Computed values

1. wurtzite GaN in P63mc, B on Ga's site next to Be on Ga's site, charge 0, spin 1/2, about Cs symmetry, nucleus: Ga with 4 N at 1.94 to 2.00 Å, 2.81 Å from the atom with the most spin: DD-PBE0 on HSE06 geometries (remark: the isotropic part lacks core polarization) gallium-69 contact hyperfine constant -3.06 MHz, ⁶⁹Ga anisotropic hyperfine parameter b (A∥ = a + 2b) 0.38 MHz